Simulation summary

Crystal & Case & Theory & Remark & ΔM_spin of the FM slab upon adsorption [μB per molecule] \\
\hline
(111) face of bare nickel & ordered monolayer of the sulfonic acid C8H18O3S (R-SO3H → RSO3* + ½ H2, R = octyl), 4.81 molecules per nm², 1 per cell & rev-vdW-DF2 & not checked against measurements; uncertain by about 0.2 μB & 0.3 \\